r2SCAN+rVV10 run on RbScBr3 [P6_3/mmc, no. 194] finished: volume = 30.9 Å³ per atom
r2SCAN meta-GGA run on CaPd2Al [R-3m, no. 166] finished: volume = 19.9 Å³ per atom
r2SCAN meta-GGA run on Ba4ZnSi3 [Pmm2, no. 25] finished: volume = 33.0 Å³ per atom
r2SCAN meta-GGA run on Rb3Na(SeO3)2 [P-3m1, no. 164] finished: volume = 19.3 Å³ per atom
r2SCAN+rVV10 run on KGdSiSe4 [P21] finished: volume = 27.6 Å³ per atom
r2SCAN meta-GGA run on Nb2V4W3 [P-3m1, no. 164] finished: volume = 15.1 Å³ per atom
r2SCAN meta-GGA run on Hf2ZrPd2 [P4/mbm, no. 127] finished: volume = 19.4 Å³ per atom
r2SCAN meta-GGA run on Zr5W [Cm, no. 8] finished: volume = 21.9 Å³ per atom
r2SCAN meta-GGA run on Mg4Ni5Bi4 [R3m, no. 160] finished: volume = 18.6 Å³ per atom
r2SCAN+rVV10 run on SrSb2Te4 [Cmcm, no. 63] finished: volume = 34.0 Å³ per atom
r2SCAN meta-GGA run on Ra2InO3F [P4/nmm, no. 129] finished: volume = 18.4 Å³ per atom
r2SCAN+rVV10 run on HgIn2Ga2Cl6 [P-1, no. 2] finished: volume = 28.6 Å³ per atom